Computed values

reaction Ni(CH3C(O)CHC(CH2)O)(acac)* → Ni(acac)* + CH3C(O)CHC(CH2)O* on Al-terminated NiAl(100), acac: acetylacetonate / rev-vdW-DF2 (remark: the barrier may be far too high, as the path may not begin at the reactant's lowest pose) / stretched Ni-O bond length in the TS geometry (bond breaking) 2.73 Å / rigid-slab imaginary frequency at the first-order saddle point, given as a positive number 65 cm^-1 / q_Bader(ads) at the TS -5.14 e / ΔZPE‡ (forward) 0.01 eV